First-principles data

Formula & Space group & Functional & Remark & E$_{f}$ [eV/atom] \\
\hline
AlIn$_{4}$N$_{2}$Sb$_{3}$ & R3m, rhombohedral & r2SCAN+D3(BJ)-ATM & doubtful: it includes the strain energy of another functional's geometry & 0.2 \\